Calculated properties

Compound & System & Theory & Remark & Result \\
\hline
the aqueous cleavage of the Ta-O bond of TaO(OH)2-OTaO(OH)2 (a cluster model of Ta2O5) by F⁻ & 6 further explicit waters, etchant at 1 mol/L, a path on which the metal first binds the new group & ωB97M-V/SMD//B3LYP-D4 & this method missed its lab check; includes the metal's uptake of water; the metal may hold too few waters; forms with a further bridge, which can be much lower, were left out & electronic energy of the entrance-channel complex relative to the separated-reactant asymptote -180.7 kJ/mol; relative electronic energy of TS1 (Ta–F bond forming, separated reactants = 0) -161.7 kJ/mol; electronic energy of INT1 (scissile bond intact, new group other than water bound to the metal) relative to the isolated reactants -215.1 kJ/mol; electronic energy of the second saddle point (H transfer) relative to the separated-reactant asymptote -166.7 kJ/mol; electronic energy of the second intermediate (bond intact, new non-water ligand on the metal) relative to separated reactants -197.0 kJ/mol; electronic energy of the third saddle point (Ta-O breaking) relative to the separated-reactant limit -154.9 kJ/mol \\
Si-Si bond-cleavage reaction of Si(OH)3-SiH2BH3⁻ with OH⁻ in aqueous medium (B-doped Si cluster model) & microsolvated by 3 extra waters, 1 mol/L etchant, associative route & ωB97M-V/SMD//B3LYP-D4 & this method missed its lab check; continuum solvation is poor at so high a charge & electronic energy of the entrance-channel complex relative to the separated-reactant asymptote -75.9 kJ/mol; relative electronic energy of TS1 (Si–O bond forming, separated reactants = 0) -28.1 kJ/mol; E_el(adduct intermediate) − E_el(separated reactants) -49.5 kJ/mol; relative electronic energy of TS2 (Si-Si breaking and H transfer) vs. separated reactants -0.1 kJ/mol; product complex (PC) electronic energy relative to infinitely separated reactants -189.9 kJ/mol \\
oxidation by aqueous ClO⁻ of the Si-Si bond at a (100)-like SiF2-Si edge site of the H-terminated Si10 cage model of silicon & microsolvated by 3 additional waters, 1 mol/L etchant, concerted oxidation & ωB97M-V/SMD//B3LYP-D4 & this method missed its lab check & electronic energy of the entrance-channel complex relative to the separated-reactant asymptote -43.2 kJ/mol; electronic energy of the transition state relative to the separated reactants (2 Si-O bonds form, Si-Si breaks and O-Cl breaks) -34.3 kJ/mol; product complex (PC) electronic energy relative to infinitely separated reactants -555.7 kJ/mol \\
splitting of the Si–Br bond in Si(SiH3)3–Br (a cluster mimicking Si after halogen-based etching) by molecular water under aqueous conditions & in neat water with 6 additional explicit waters, associative route & ωB97M-V/SMD//B3LYP-D4 & this method missed its lab check & electronic energy of the entrance-channel complex relative to the separated-reactant asymptote -31.0 kJ/mol; E_el(adduct intermediate) − E_el(separated reactants) -50.1 kJ/mol; relative electronic energy of transition state 2 (Si-Br scission and H transfer, separated reactants as zero) -47.3 kJ/mol; product complex (PC) electronic energy relative to infinitely separated reactants -65.9 kJ/mol \\